Calculated properties

We ran r²SCAN+rVV10 shifted to the HSE06 gap on C<sub>19</sub>H<sub>11</sub>BrN<sub>2</sub>O<sub>3</sub> (#2) and found that its refractive index at 589 nm (at 20° from c) is 1.65, its refractive index at 589 nm (at 48° from b) is 1.85 and its refractive index at 589 nm (at 38° from a) is 2.14.

We ran r²SCAN+rVV10 shifted to the HSE06 gap on MnK<sub>2</sub>P<sub>2</sub>S<sub>7</sub> (#2) and found that its refractive index at 589 nm (at 33° from c) is 2.23, its refractive index at 589 nm (at 45° from a) is 2.53 and its refractive index at 589 nm (at 48° from b) is 2.66.

We ran r²SCAN shifted to the HSE06 gap on LiKSe (#129) and found that its refractive index at 589 nm (across c) is 2.04 and its refractive index at 589 nm (along c) is 2.06.

When olivine-type Mg<sub>2</sub>SiSe<sub>4</sub> is calculated with r²SCAN shifted to the HSE06 gap, the refractive index at 589 nm (along a) is 2.45, the refractive index at 589 nm (along b) is 2.44 and the refractive index at 589 nm (along c) is 2.55.